First-principles data

Within r2SCAN, a Ge-on-Si substitution (GeSi) in Sc5SiTe4 (I4/m) (1 out of 4) is found to have an electronic DOS in a window of about ±0.4 eV centered on the Fermi energy of 0.530 states/eV per atom. A neutral Fe vacancy in Nb2CrFe3 (R-3m) (24-atom cell) was studied in PBEsol, where its electronic DOS in a window of about ±0.4 eV centered on the Fermi energy equals 1.278 states/eV per atom, its spin polarisation near the Fermi level equals -3.73 %, its total magnetization of the cell equals 2.842 Bohr magnetons and its highest spin magnetic moment among all atomic sites equals 0.781 Bohr magnetons.